{"compound": "MoC₂", "space_group": "No. 180", "method": "r2SCAN", "remark": "without LO-TO splitting", "maximum zone-center phonon frequency (no LO-TO splitting) [cm^-1]": 688}
{"compound": "TaNb3N4", "space_group": "P-6m2", "system": "-0.75% uniaxial strain along [0001]", "method": "PBEsol", "V/N [A^3/atom]": 10.6}
{"compound": "Cd2As2O7", "space_group": "Fd-3m", "method": "PBEsol", "DOS near EF (about ±0.4 eV) [states/eV per atom]": 0.085}
{"compound": "Li2VSe2", "space_group": "P-4m2", "system": "+4.5% shear strain between [001] and [100]", "method": "PBEsol", "DOS near EF (about ±0.2 eV) [states/eV per atom]": 0.457, "degree of spin polarisation around EF [%]": 94.34, "maximum site-projected spin moment [μ_B]": 2.482, "energy difference ΔE with respect to the unstrained lattice [meV per atom]": 0.842, "shearing stress [GPa]": 0.295}
{"compound": "Hf6C5", "space_group": "C2/m", "method": "r2SCAN", "V/N [A^3/atom]": 13.6}
{"compound": "Sb₂S₂Te", "space_group": "No. 139", "method": "r2SCAN", "V/N [A^3/atom]": 25.7}
{"compound": "L21 CrCo₂Si", "method": "RPBE", "remark": "without LO-TO splitting", "maximum zone-center phonon frequency (no LO-TO splitting) [cm^-1]": 295}
{"compound": "Mn₂Cu₂AsSb", "space_group": "No. 99", "system": "uniaxial [001] strain of +2.4%, laterally clamped", "method": "MACE-MPA-0 (machine-learned potential)", "remark": "not the ground state", "energy difference ΔE with respect to the unstrained lattice [meV per atom]": 3.111, "uniaxial stress (tension positive) [GPa]": 2.523}
{"compound": "Ir₃TiO₈", "space_group": "No. 65", "system": "ε_[001] = -1%, uniaxial", "method": "PBEsol", "energy difference ΔE with respect to the unstrained lattice [meV per atom]": 1.152, "uniaxial stress (tension positive) [GPa]": -3.394}
{"compound": "niobium digermanide (NbGe₂)", "space_group": "No. 139", "system": "at 9 GPa", "method": "WC", "DOS near EF (about ±0.2 eV) [states/eV per atom]": 0.289, "mean Fermi velocity ⟨vF⟩ [10⁵ m/s]": 7.259}
{"compound": "NiAs-type CrSb", "space_group": "P63/mmc", "system": "at 10 GPa", "method": "r2SCAN", "DOS near EF (about ±0.2 eV) [states/eV per atom]": 0.421, "degree of spin polarisation around EF [%]": 55.01, "maximum site-projected spin moment [μ_B]": 3.054, "experimental value": "CrSb (B8_1 (NiAs type), P63/mmc) at ambient pressure: ordered moment 2.7 μB (for Cr, given as 2S, below Neel point, neutron diffraction)"}
{"compound": "YScN₂", "space_group": "No. 12", "method": "r2SCAN+rVV10", "harmonic mean of the directional hole effective masses [m0]": 0.375}